Computed values

- AlRuF6 (space group R-3): r2SCAN number of 3p electrons per aluminum atom in filled states 0.5, band center ε_3p − E_VBM of occupied Al states -6.99 eV, number of 4d electrons per ruthenium atom in filled states 6.0, band center ε_4d − E_VBM of occupied Ru states -2.19 eV, number of 2p electrons per fluorine atom in filled states 5.6, band center ε_2p − E_VBM of occupied F states -5.53 eV
- Sc5Co2Au (space group I4/mcm): r2SCAN CIE 1976 lightness 80, color coordinate a* 2, b* 2, C*_ab 2
- Ni3Sb5Te (space group P2/m): r2SCAN mean atoms-in-molecules (AIM) basin volume for Ni 13.9 Å³, mean atoms-in-molecules (AIM) basin volume for Sb 24.9 Å³, mean atoms-in-molecules (AIM) basin volume for Te 26.9 Å³
- Li2HgGa2I6 (space group P-1): r2SCAN+rVV10 energy above the convex hull 53 meV per atom, cohesive energy per atom 2.45 eV/atom, D_calc 4.78 g/cm3, formation energy with SOC -0.737 eV/atom
- ScCu4Ga2 (space group R-3m): r2SCAN reflectivity at 450 nm 45 %, reflectivity at 550 nm 58 %, reflectivity at 633 nm 74 %, reflectivity at 650 nm 76 %
- Ti2W3As4 (space group Cm): r2SCAN density of states at the Fermi level with spin-orbit coupling 0.31 per eV per atom
- HfTi12Sn3 (space group Pmmm): r2SCAN V/N 18 A^3/atom
- Na2Zn2O3 (space group P4_32_12): r2SCAN shear elastic modulus 32.8 GPa, Young's modulus 87.3 GPa, Poisson's coefficient ν 0.33, D_calc 4.21 g/cm3, bulk modulus −V(∂P/∂V) 86.9 GPa, universal anisotropy 0.11